* AlB2P3 [P3m1], -0.5% uniaxial strain along [0001]: DFT-PBE (remark: doubtful: the gap is so narrow that the bands may be inverted) electron band mass 0.39 mₑ